Calculated properties

Task: estimate the GGA-PBEsol result for Fe₇Co (Im3̄m, cubic) (ε_[110] = -3%, uniaxial).
Answer: N(E) within ~0.2 eV of E_F 0.786 states/eV per atom, spin polarization P close to the Fermi level 27.37 % and largest atomic spin magnetic moment 2.452 Bohr magnetons

Q: What does r²SCAN give for Co₃Ni₄Cu₃ (P3m1, trigonal) (ε_biax = -2% in the (0001) plane)?
A: The N(E) within ~0.2 eV of E_F is 0.709 states/eV per atom, the spin polarization P close to the Fermi level is -58.10 % and the largest atomic spin magnetic moment is 1.995 Bohr magnetons.

Q: What does DFT-LDA give for WP (P6̄m2, hexagonal) (P = 10 GPa)?
A: The N(E) within ~0.2 eV of E_F is 0.368 states/eV per atom and the average Fermi velocity is 7.009 10⁵ m/s.

Q: What does GGA-PBEsol give for SrMgSi (P4/nmm, tetragonal)?
A: The N(E) within ~0.2 eV of E_F is 0.108 states/eV per atom, the G_VRH is 32.84 GPa, the modulus of elasticity (Hill average) is 79.29 GPa, the elastic modulus C11 is 94.55 GPa, the elastic modulus C12 is 15.73 GPa and the elastic modulus C13 is 28.73 GPa.